crystal & space group & theory & result \\
\hline
KTaN2 & P212121, orthorhombic & r2SCAN+rVV10 & density 5.65 g/cm³; energy above competing phases -231 meV/atom; cohesive energy 5.85 eV/atom \\
BeCO3 (beryllium carbonate) & P21/c, monoclinic & r2SCAN+rVV10 & magnetic moment 0.00 μB per atom \\
W2BeB2 & P4/mbm & r2SCAN & density 13.18 g/cm³; energy above competing phases 100 meV/atom; cohesive energy 6.69 eV/atom; states at Fermi level 0.58 per eV per atom \\
Hf2ZrO6 & P-31m, trigonal & r2SCAN+D4 & magnetic moment 0.00 μB per atom \\